First-principles data

We ran transition-state theory on optB88-vdW//r²SCAN+rVV10 on the reaction Ru(tmm)(CO)3 → Ru(tmm)(CO)2* + CO* (Ru(tmm)(CO)3 = tricarbonyl(trimethylenemethane)ruthenium) at a full inhibitor layer of trichloro(propyl)silane (bound by Si(nPr)Cl3 → SiC3H7Cl2* + Cl*; 2.0 per nm²) on Cu(111) (clean surface) (A = 1.48 nm², P = 10 Pa) (remark: not checked against measurements; a spectator ligand has slipped on or left its metal; the inhibitors move aside, over an unknown barrier; with estimated vibrations) and found that its base-10 logarithm of the unimolecular rate constant from the adsorbed state in s⁻¹ at 250 °C is -7.8, its log10 of the rate constant of the reverse reaction in s⁻¹ at 250 °C is 12.1 and its log10(forward TOF / s⁻¹) at 250 °C, without the back reaction is -15.7.

When the reaction InMe3 → InMe2* + Me* (InMe3 = trimethylindium) at a full inhibitor layer of aniline (bound by aniline → C6H6N* + ½ H2; 4.5 per nm²) on bare TiN(100) surface (A = 1.78 nm², P = 10 Pa) is calculated with transition-state theory on optB88-vdW//r²SCAN+rVV10 (remark: not checked against measurements; a higher saddle may lie on the way; no saddle was found; the product can fall back, so it assumes a further step that takes 1 s; the products lie above the transition state; with estimated vibrations), the log10 of the net rate per site in s⁻¹ at 150 °C, ignoring competing reactions is -36.1, the log10 of the net rate per site in s⁻¹ at 250 °C, ignoring competing reactions is -32.0 and the log10 of the net rate per site in s⁻¹ at 350 °C, ignoring competing reactions is -29.1.

When GaCl3 adsorbed on a full inhibitor layer of aniline (bound by aniline + OH* → C6H6N* + H2O; 4.2 per nm²) on amorphous HfO2 surface with an OH density of 6.7 nm⁻² (1.19 nm² of surface per supercell) is calculated with transition-state theory on r²SCAN+rVV10 (remark: not checked against measurements; one patch of a glass that a learned potential made; with estimated vibrations), the activation energy for molecular desorption from the Arrhenius equation at 250 °C is 1.08 eV, the log10 of the pre-exponential factor for molecular desorption in s⁻¹ at 250 °C is 18.2, the 150 °C rate constant for desorption as the intact molecule, as log10(k/s⁻¹) is 5.3, the 250 °C rate constant for desorption as the intact molecule, as log10(k/s⁻¹) is 7.7 and the 350 °C rate constant for desorption as the intact molecule, as log10(k/s⁻¹) is 9.4.

We ran transition-state theory on HSE06-D3(BJ)//r²SCAN+rVV10 on bis(ethylcyclopentadienyl)ruthenium adsorbed on a full inhibitor layer of (3-aminopropyl)triethoxysilane (bound by APTES + H* → SiC7H18NO2* + C2H6O; 0.7 per nm²) on methylated amorphous SiO2 (a model of SiOCH), with 2.8 Si-CH3 and 1.4 OH per nm² (1.45 nm² cell, gas at 10 Pa) (remark: not checked against measurements; one patch of a glass that a learned potential made; the slab may have a lower form; with estimated vibrations) and found that its lg θeq for molecular adsorption at 250 °C, with no reactions considered is -6.3.

When the reaction [C4H9O3P]H* + MoF6 → [C4H9O3P]MoF5* + HF at a full inhibitor layer of butylphosphonic acid (bound by BuPO3H2 → PC4H10O3* + ½ H2; 5.4 per nm²), less one molecule per cell, on bare W(110) (1.48 nm² cell) is calculated with r²SCAN+rVV10 (remark: an unconfirmed saddle; the reference layer relaxed to a lower form), the Bader partial charge on the reacting O atom in the transition-state structure is -1.49 e, the Bader partial charge on the reacting H atom in the transition-state structure is 0.77 e, the Bader partial charge on the reacting Mo atom in the transition-state structure is 2.31 e and the Bader partial charge on the reacting F atom in the transition-state structure is -0.77 e.

We ran transition-state theory on optB88-vdW//r²SCAN+rVV10 on the reaction [C8H17S]* + HfCl4 → Cl* + [C8H17S]HfCl3 at a full inhibitor layer of 1-octanethiol (bound by OctSH → C8H17S* + ½ H2; 5.7 per nm²) on Ru(0001) (clean surface) (A = 1.57 nm², P = 10 Pa) (remark: not checked against measurements; from a constrained structure, not a true saddle; the final products' energy is unknown; the top may be a constrained point on the way into the layer; with estimated vibrations) and found that its log10 of the net rate per site in s⁻¹ at 150 °C, ignoring competing reactions is -34.1, its log10 of the net rate per site in s⁻¹ at 250 °C, ignoring competing reactions is -27.6 and its log10 of the net rate per site in s⁻¹ at 350 °C, ignoring competing reactions is -23.2.